Calculated properties

| Formula | Case | Theory | Remark | Result |
|---|---|---|---|---|
| the reaction CH3NH* → CH3N* + H* on Mo(321) | - | rev-vdW-DF2 | this method missed its lab check | forward activation barrier from the adsorbed reactant 0.93 eV |
| reaction Ru(cymene)(chd)* → Ru(cyclo[CH2CHCHCHCHCH])(cymene)* + H* on Ru(10-11) | chd: 1,3-cyclohexadiene, cymene: p-cymene | r²SCAN+rVV10//rev-vdW-DF2 | the same calculation in rev-vdW-DF2 missed its lab check; a lower path, on which other bonds change too, may exist | forward activation barrier from the adsorbed reactant 0.75 eV; saddle-point energy with respect to the gaseous reactant -1.75 eV |